Calculated properties

Task: estimate the RPBE result for a MgPd₆In(114) slab in No. 107.
Answer: adsorption energy of H by RPBE -0.50 eV